DFT results

Compound; Space group; Case; Method; Remark; Result
Ti₅SSe₅Te₄; P3m1; -; r2SCAN+D3(BJ); -; N(E) within ~0.4 eV of E_F 0.434 states/eV per atom
YLuBi; P4/nmm; -; DFT (r2SCAN); -; N(E) within ~0.2 eV of E_F 0.750 states/eV per atom
HfFe₅; F4̄3m; (001) in-plane biaxial strain of -2%; DFT (LDA); -; computed VBM–CBM gap 0.00 eV
LuInSe2; R3m; on the lattice of ScInSe2; MGGAC; -; computed lowest direct band-gap energy E_dir 1.841 eV
C₁₀H₁₂Br₂CuN₄O₂; P1̄; -; rVV10; -; magnetic moment 0.03 μB/atom
Rb2PdH6; Fm-3m; -; DD-RSH-CAM; -; computed VBM–CBM gap 6.31 eV
WAs; Pnma; -; mBEEF; -; volume 15.7 Å³/atom
Ni4Zn3; I4/mmm; -; DFT (r2SCAN); without LO-TO splitting; highest-frequency Γ mode without LO–TO splitting 280 1/cm
TaSn₃SSe₇; P3m1; +1% equibiaxial strain in (0001), other strain components zero; BEEF-vdW; -; "N(E) within ~0.4 eV of E_F 0.257 states/eV per atom; ΔE vs. the undeformed cell 1.958 meV atom⁻¹; average in-plane stress (σ_xx + σ_yy)/2 (tensile > 0) 1.107 GPa"
C₅H₅Cl₃Hf; P2₁/m; under 1.5 GPa pressure; DFT (LDA); -; computed VBM–CBM gap 3.60 eV
Nb₂C; P3̄m1; -; hybrid DFT (HSE06); -; volume 13.9 Å³/atom
MoPd₅Te; P4/mmm; in the unit cell of CrPd₅Te; TM; -; N(E) within ~0.4 eV of E_F 1.049 states/eV per atom
NaBrF; I4/mmm; in the unit cell of NaClF; DFT (r2SCAN); -; computed lowest direct band-gap energy E_dir 1.330 eV
TiNi₂Ga; P4/mmm; in the unit cell of TiNi₂Al; hybrid DFT (HSE06); -; minimum optical phonon frequency ω_min at the Γ point (imaginary modes negative) 137.4 1/cm
LuNiIn2; Cmcm; -; DFT-PBEsol; -; N(E) within ~0.2 eV of E_F 0.423 states/eV per atom
CoZn; Pmmn; in the unit cell of PdZn; DFT (r2SCAN); -; "N(E) within ~0.2 eV of E_F 0.794 states/eV per atom; average electron speed at the Fermi level 3.293 10⁵ m/s; spin polarisation of the electronic states near the Fermi level -62.68 %; isotropic shear modulus μ (Hill approximation) 25.11 GPa; polycrystalline Young's modulus (Hill) 64.71 GPa; maximum site-projected spin moment 1.759 μB"